Calculated properties

OH-terminated amorphous HfO$_{2}$ (6.7 OH nm⁻²), reaction C11H19O2* + H2O → Hthd + OH* at a full inhibitor layer of 2,2,6,6-tetramethyl-3,5-heptanedione (enol) (bound by Hthd + OH* → C11H19O2* + H2O; 1.7 per nm²), A = 1.19 nm² per cell | r2SCAN+rVV10 (remark: this method missed its lab check on layers' densities and losses; one patch of a glass that a learned potential made) | reaction energy (from the separated reactants to the adsorbed products) 0.65 eV | reaction energy (from the separated reactants to the separated products) 1.14 eV | desorption energy of the gaseous product 0.50 eV